optB88-vdW run on monoclinic Hf5ZrC6 (C2/m, no. 12), neutral C monovacancy (next to 4 Hf and 2 Zr), periodic cell with 24 atoms finished: density of states within about 0.4 eV of the Fermi level = 0.206 states/eV per atom
HSE06@PBE run on (0001) α-gallium oxide surface (R-3c, no. 167), 9.0 Å slab finished: ionization energy = 8.24 eV
GFN1-xTB (tight binding) run on cubic ordered Sn0.125Si0.375Ge0.5 (P-43m, no. 215) finished: shear modulus (Hill average) = 32.16 GPa, Young's modulus (Hill average) = 84.38 GPa, energy of mixing from SiGe and SnGe in the F-43m structure = -25.60 meV/atom, Poisson's ratio (Hill average) = 0.312, Vickers hardness (empirical estimate) = 4.856 GPa, longitudinal speed of sound in a polycrystal = 5.258 km/s
DFT (r2SCAN) run on tetragonal ScVSi2S2 (P4mm, no. 99) finished: density of states within about 0.4 eV of the Fermi level = 0.405 states/eV per atom
DFT (LDA) run on cubic ordered InSb0.25As0.75 (P-43m, no. 215) (remark: doubtful: it includes the strain energy of another functional's geometry) finished: energy of formation = -0.15 eV/atom
DFT-PBE run on (110) tetragonal Hf2Au surface (I4/mmm, no. 139), 11.3 Å slab finished: density of states within about 0.2 eV of the Fermi level = 1.098 states/eV per atom
DFT-PBE run on cubic Ge3N4 (germanium nitride) (I-43d, no. 220), neutral Ge monovacancy, periodic cell with 28 atoms finished: net spin moment of the cell = 4.001 μB
DFT-PBEsol run on (010) orthorhombic Y2Al2GeSi surface (Amm2, no. 38), 6.0 Å slab finished: mean distance to the nearest neighbour = 2.719 Å, distance between the film's outermost nuclei = 4.154 Å, shortest distance between two atoms = 2.617 Å
DFT-PBE run on Hf4ZrC5 (R-3m), B substituting for C (site 1 of 3), 6.67% B finished: lattice constant a = 3.301 Å, lattice constant c = 40.48 Å, mean distance from the doped site to its 6 nearest neighbours = 2.384 Å, change in volume per atom = 0.656 %
vdW-DF-cx run on monoclinic Hf3S2Se2Te2 (C2, no. 5) finished: calculated band gap = 0.24 eV
DFT-PBEsol run on (001) rutile hafnium oxide surface, 8.1 Å slab finished: calculated smallest direct gap = 3.242 eV; vs experiment: bulk HfO2 (phase not stated): smallest direct gap = 5.9 eV
DFT-PBEsol run on trigonal K2GeF6 (potassium hexafluorogermanate) (P-3m1, no. 164), (10-10) facet, 4.9 Å slab finished: ionization energy = 7.10 eV
SevenNet-0 (machine-learned potential) run on rhombohedral Mg4AlSb (R-3m, no. 166) finished: energy of formation = -0.09 eV/atom
DFT-PBE run on ReSTe (I-4m2), neutral S-on-Re antisite, 24-atom cell, from the pure elements finished: defect formation energy = 2.91 eV
PBE+D3(BJ) run on tetragonal ZnSnSb2 (zinc tin antimonide) (P-4m2, no. 115) finished: density of states within about 0.2 eV of the Fermi level = 0.301 states/eV per atom, mean Fermi velocity = 6.046 10⁵ m/s
DFT-PBEsol run on (100) monoclinic CrMnB8 surface (C2/m, no. 12), 10.8 Å slab finished: density of states within about 0.2 eV of the Fermi level = 0.203 states/eV per atom